First-principles data

Formula, Symmetry, Method, Calculated VBM–CBM gap [eV]
trigonal Ni₂H, "P3̄m1, No. 164", HSE, 0.00
monoclinic CoCu₂Al₄, "C2/m, No. 12", HISS, 0.00
hexagonal Zr₃Pd₂NiAl₃, "P6̄2m, No. 189", HSE, 0.00
Cd2Al3InO8, R-3m, sX-LDA, 3.36